formula & symmetry & case & method & remark & result \\
\hline
Ta$_2$O$_5$ & Pmmn & (010) facet, slab thickness = 19.7 Å & DFT (PBE) & - & average distance from each atom to its closest neighbor 1.933 Å; distance between the top and bottom atomic planes of the slab 17.65 Å; smallest interatomic separation 1.893 Å \\
MnFe2Si & Fm-3m & (110) surface, 7.8 Å film & DFT-LDA & doubtful & average DOS within approximately ±0.2 eV of the Fermi level 1.068 states/eV per atom; spin polarisation near the Fermi level 40.29 %; highest spin moment of any atom 2.458 μB \\
ε-FeSi & P2$_1$3 & (001) facet, slab thickness = 11.1 Å & r²SCAN+rVV10 & doubtful & E$_{vac}$ − E$_F$ 4.66 eV \\
ordered Ga$_{0.5}$In$_{0.5}$P & C2/m & Se-on-P substitution, 1-in-18 replacement & r2SCAN meta-GGA & doubtful: it includes the strain energy of another functional's geometry & energy of substitution -1.18 eV \\
ordered Sc$_{0.5}$Al$_{0.5}$N & R3m & (11$\bar{2}$0) facet, slab thickness = 6.5 Å & PET-OMat-S (machine-learned potential) & - & surface energy σ 1.42 J m-2 \\
Hf$_2$TiVN$_4$ & Cmmm & Zr-on-Hf substitution, 25% Zr substitution & DFT (PBEsol) & doubtful & volumetric strain based on volume per atom 0.624 % \\
Bi$_2$Te$_2$Se & - & nanosheet & HSE06@PBE & doubtful & ionization potential 5.73 eV \\
Au$_2$PbPSb & Amm2 & - & PET-OMAD-S (machine-learned potential) & - & V/N 25.1 A^3/atom \\
W$_2$MoSi$_6$ & Fmmm & (100) facet, slab thickness = 4.6 Å & SevenNet-0 (machine-learned potential) & - & surface energy σ 1.37 J m-2 \\
CdZnSSe & R3m & Ga substituting for Zn, 1 in 7 & DFT (PBE) & - & cell length a 4.123 Å; c-axis lattice parameter 20.40 Å; doped-site bond distance d$_{avg}$, averaged over the 4 nearest neighbours 2.554 Å; volumetric strain based on volume per atom 1.576 % \\
ordered PtGe$_{0.5}$Si$_{0.5}$ & Pmc2$_1$ & (010) facet, slab thickness = 18.2 Å & PET-OMat-S (machine-learned potential) & - & surface energy σ 1.50 J m-2 \\
SrMn$_2$As$_2$ & P$\bar{3}$m1 & (11$\bar{2}$0) facet, slab thickness = 7.9 Å & DFT (PBEsol) & not the ground state & calculated bandgap 0.00 eV \\